First-principles data

- Al-doped a-Ti0.33(Si,Ge)0.67/Si0.5Ge0.5 contact (sample 3, dopant on Ge site 3 in plane 1, next to 2 Ti, 1 Ge and 2 Si): PET-MAD (a learned potential, unrelaxed) segregation energy relative to the bulk -0.114 eV
- Se substituting for Si in the film (site 1, 4 Ti and 3 Si neighbors) of the amorphous Ti0.50Si0.50/Si contact (wide sample 1): HSE06 + spin-orbit coupling segregation energy relative to the bulk -1.67 eV, change in n-type Schottky barrier height -0.0443 eV